Calculated properties

## polar orthorhombic (Pca21) ZrO2 with Al on 6.25% of the cation sites and compensating vacancies on 1.56% of the O sites, (111) film at 0% biaxial strain, one quasi-random Zr30Al2O63 cell
r²SCAN+rVV10 results
ρ: 5.869 g/cm^3
effective polar optical phonon frequency: 275 cm-1